First-principles data

r2SCAN predicts that CH3|Si6|H at −3% strain with 11×10¹² electrons per cm² has a bandgap Stark shift of -63 meV, an applied gate bias of 2.66 V and a capacitive equivalent thickness of 1.77 nm.
r2SCAN predicts that BaNiP (space group Pnma) has a ρ of 5.48 g/cm3, a cohesive energy of the solid of 4.31 eV atom⁻¹ and a density of states at the Fermi level of 0.559 per eV per atom.
HSE06 gives Na4Y3InO8 (space group No. 5) a theoretical Eg^dir of 5.04 eV.
PBEsol predicts that (111)-oriented germanium with a mixed monolayer (⅓ H, ⅔ CH3) under an applied strain of −1.5% has a surface grafting energy of 0.304 eV per site.
r2SCAN+rVV10 predicts that the (211) surface of Pt3ThS4 (space group Pm-3n) has a WF of 4.61 eV.
PBE gives a (0001)-oriented surface of Sr4Cu13 (space group No. 166) a WF of 2.17 eV.
r2SCAN gives CaP3O8F (space group P21) a formation enthalpy of -2.61 eV atom⁻¹.
PBE predicts that a (211)-oriented surface of α-tin (space group No. 227) has a WF of 4.03 eV. When Sn (I41/amd) is measured, the work function is 4.38 eV (average of many determinations).